Calculations on the reaction O-H* + RuCp2 → O-Ru(C5H5)* + CpH (RuCp2 = bis(cyclopentadienyl)ruthenium) on a-WO₃ surface (4.1 OH nm⁻²) representing the native oxide of tungsten (supercell area of 1.46 nm²) with HSE06-D3(BJ)//r2SCAN+rVV10 (remark: r2SCAN+rVV10 missed its lab check on barriers; an approximate top, which may be no true saddle; one patch of a glass that a learned potential made) yield a reaction barrier from the adsorbed state of 1.05 eV and an apparent activation energy relative to the separated reactants of 0.14 eV. With r2SCAN+rVV10, we obtain for the etch step (*N)3Si(NH2) + H2O(g) → (*N)3Si(OH) + NH3(g) (H2O replacing NH2) on β-Si₃N₄(101̄0) with surface group densities of 4.5 nm⁻² for NH₂ and 4.5 nm⁻² for NH (in-plane cell area of 1.32 nm²) (remark: this method missed its lab check on barriers) an activation energy Ea with respect to the adsorbed reactant state of 1.25 eV, an ETS (relative to separated reactants) of 0.66 eV and a ΔE‡_rev (adsorbed products → TS) of 1.75 eV.